Q: What does r2SCAN meta-GGA give for Sc2V4Ga3N3 (C2/c)?
A: The 3d-projected local density of states at the Fermi level per eV per scandium atom is 0.32, the 3d-projected local density of states at the Fermi level per eV per vanadium atom is 0.94, the 4s-projected local density of states at the Fermi level per eV per gallium atom is 0.023, the 4p-projected local density of states at the Fermi level per eV per gallium atom is 0.12 and the 2p-projected local density of states at the Fermi level per eV per nitrogen atom is 0.085.

Task: estimate the r2SCAN meta-GGA result for Ti2VMo6 (C2/m).
Answer: 3d-projected local density of states at the Fermi level per eV per titanium atom 0.93, 3d-projected local density of states at the Fermi level per eV per vanadium atom 1.20 and 4d-projected local density of states at the Fermi level per eV per molybdenum atom 0.45

Task: estimate the r2SCAN meta-GGA result for Mg2Al7 (P-31m).
Answer: 3p-projected local density of states at the Fermi level per eV per aluminum atom 0.30

Q: What does r2SCAN meta-GGA give for the Ta-Pt-Al compound TaPtAl (#107)?
A: The 5d-projected local density of states at the Fermi level per eV per tantalum atom is 0.34, the 5d-projected local density of states at the Fermi level per eV per platinum atom is 0.44 and the 3p-projected local density of states at the Fermi level per eV per aluminum atom is 0.094.